Computed values

Formula, Space group, System, Method, Remark, Result
Sr2AlO3H, I4mm, -, r2SCAN, -, ΔEf -2.66 eV per atom
Sc2InP, C2/m, -, SOGGA11, -, "near-Fermi-level density of states (DOS, window half-width ≈ 0.4 eV) 0.554 states/eV per atom"
Mg3Mn2HgSe6, #156, fixed Mg3Mn2HgS6 cell, MACE-MPA-0 (machine-learned potential), without LO-TO splitting, top zone-centre optical mode 343 cm⁻¹
Sr4MgSe5, #166, -, PBEsol, -, elastic stiffness c13 33.12 GPa; elastic stiffness c33 80.47 GPa; elastic stiffness c44 36.24 GPa; Poisson's ratio (Hill) 0.257; polycrystalline longitudinal elastic wave velocity vl 4.310 km/s; S-wave velocity of the polycrystalline material 2.465 km/s
Na2YInO4, #10, -, PBEsol, -, polycrystalline shear modulus in the Voigt-Reuss-Hill approximation 55.08 GPa; aggregate Young's modulus Y (VRH) 137.6 GPa; Poisson's ratio (Hill) 0.249; polycrystalline longitudinal elastic wave velocity vl 5.749 km/s; S-wave velocity of the polycrystalline material 3.322 km/s
NbSn2S6, #148, -, rVV10, -, volume 23.1 A^3/atom
Y2CuAu, #225, -, HISS, -, lowest zone-center optical phonon frequency (negative if imaginary) 52.70 cm⁻¹
Ag2GaBO4, I-4, "+1.5% biaxial strain in the (001) plane, other dimensions held", HSE06, -, average nearest-neighbor distance 1.777 Å; minimum first-shell coordination distance d_min of Ag 2.394 Å; distance from Ag to its farthest first-shell neighbor 2.492 Å